Pt7Ag intermetallic (Fm-3m, #225), neutral missing Pt atom (VPt) (next to 2 Ag and 10 Pt), 32-atom cell, Ag-rich growth conditions / HSE06 (remark: doubtful: it includes the strain energy of another functional's geometry) / defect formation enthalpy ΔH_f: 1.2 eV
BaAlSnH (barium aluminum tin hydride) (P3m1, #156), neutral missing H atom (VH), 36-atom supercell, referenced to the pure elements / PBEsol (remark: doubtful) / defect formation enthalpy ΔH_f: 0.8 eV
YNi11Si (C2/m), neutral Si-on-Ni antisite (next to 12 Ni, 1 Si and 1 Y), 26-atom cell, from the pure elements / PBEsol / defect formation enthalpy ΔH_f: -1.7 eV
Hf2TaMoSi2 (hafnium tantalum molybdenum silicide) (Pmc21, #26), neutral missing Ta atom (VTa), 24-atom supercell, referenced to the pure elements / PBEsol / defect formation enthalpy ΔH_f: 3.4 eV
Pb2CdSeTe2 (P-3m1, #164), neutral Te antisite on the Pb site (TePb), 24-atom supercell, referenced to the pure elements / r2SCAN+rVV10+SOC (remark: doubtful: it includes the strain energy of another functional's geometry) / defect formation enthalpy ΔH_f: 1.4 eV
Ti5Ge3O (P63/mcm, #193), neutral missing O atom (VO), 36-atom supercell, referenced to the pure elements / r2SCAN / defect formation enthalpy ΔH_f: 4.9 eV
Ga4Al3As7 (gallium aluminum arsenide) (C2, #5), neutral missing Ga atom (VGa) (site 1 of 2), 56-atom supercell, referenced to the pure elements / LDA (remark: doubtful: it includes the strain energy of another functional's geometry) / defect formation enthalpy ΔH_f: 3.7 eV
Ag2P2O7 (C2/m, #12), neutral missing O atom (VO) (site 2 of 3), 33-atom supercell, referenced to the pure elements / PBEsol / defect formation enthalpy ΔH_f: 3.0 eV
Cd2Zn4S3Se3 (Pm, #6), neutral missing S atom (VS) (site 2 of 3), 24-atom supercell, referenced to the pure elements / PBEsol / defect formation enthalpy ΔH_f: 3.2 eV
La2Pd4CuGa3 intermetallic (P-4m2, #115), neutral Ga antisite on the Pd site (GaPd) (site 2 of 3), 30-atom supercell, referenced to the pure elements / HSE06 (remark: doubtful: it includes the strain energy of another functional's geometry) / defect formation enthalpy ΔH_f: 0.7 eV
InNH5OF4 (P-1, #2), neutral missing H atom (VH) (site 3 of 5), 24-atom supercell, referenced to the pure elements / HSE06 (remark: doubtful: it includes the strain energy of another functional's geometry) / defect formation enthalpy ΔH_f: 3.0 eV
Sn2Si6C7Ge (Cm, #8), neutral Ge antisite on the Sn site (GeSn) (site 1 of 2), 32-atom supercell, referenced to the pure elements / OFR2 (remark: doubtful: it includes the strain energy of another functional's geometry) / defect formation enthalpy ΔH_f: -1.0 eV
Pd3Se2 (palladium selenide) (R32, #155), neutral Pd antisite on the Se site (PdSe), 45-atom cell, Pd-rich growth conditions / r2SCAN / defect formation enthalpy ΔH_f: 1.9 eV
CdZn2S3 (cadmium zinc sulfide) (Cm, #8), neutral missing S atom (VS) (site 6 of 6), 36-atom supercell, referenced to the pure elements / BEEF-vdW (remark: doubtful: it includes the strain energy of another functional's geometry) / defect formation enthalpy ΔH_f: 1.5 eV
Na2CdSnBr6 (sodium cadmium tin bromide) (R3, #146), neutral Br interstitial (Br_i), 30-atom supercell, referenced to the pure elements / LAK (remark: doubtful: it includes the strain energy of another functional's geometry) / defect formation enthalpy ΔH_f: 0.4 eV
TiV2Ir intermetallic (F-43m, #216), neutral Ti antisite on the vanadium site (Ti_V) (next to 4 Ir and 4 V), 32-atom supercell, referenced to the pure elements / MACE-MPA-0 (machine-learned potential) / defect formation enthalpy ΔH_f: -0.3 eV